Computed values

Within PBEsol on rescaled r2SCAN geometries, interstitial B paired with Cu substituting for Mo in molybdenum (Im-3m, No. 229) (supercell with 108 lattice sites) (remark: not checked against measurements; the interaction reaches far, so further shells and periodic images may matter) is found to have an E_b of the most stable configuration found (E_b > 0 for attraction) of 1.049 eV.